Simulation summary

CoNiSi4 (C2/m, No. 12) by PBE -> mean atomic volume 13.0 A^3/atom
CaCdBi4O12 (Pm, No. 6) by r²SCAN -> ΔH_f -1.13 eV per atom
AlGa5Se6, 2D sheet by PBE -> a-axis length 6.608 angstrom, average nearest-neighbor distance 2.477 angstrom, separation of the outermost nuclei along the surface normal 4.845 angstrom, mean separation ⟨d⟩ between gallium and its 4 closest neighbors 2.502 angstrom
Na2Au (I4/mcm), (101) surface, 11.0 Å film by PBEsol -> electronic density of states near the Fermi level (within about 0.2 eV) 0.311 states/eV per atom
B1 aluminum nitride (001) surface, film thickness 14.2 Å by LDA -> conduction band minimum below the vacuum level 1.57 eV; vs observed: AlN (wurtzite, P63mc): electron affinity 1.9 eV (298 K)
ZnBi (001) surface (Pbca, No. 61), film thickness 8.3 Å by revPBE+D3(BJ) (remark: doubtful: it includes the strain energy of another functional's geometry) -> γ_surf 0.52 J/m2
zinc-blende GaBi (F-43m), neutral Bi vacancy, 32-atom cell, Ga-rich by MACE-MPA-0 (machine-learned potential) -> defect formation enthalpy ΔH_f 1.52 eV
Nb2CN (Imm2), neutral Nb vacancy, 32-atom cell, from the pure elements by SevenNet-0 (machine-learned potential) -> defect formation enthalpy ΔH_f 2.57 eV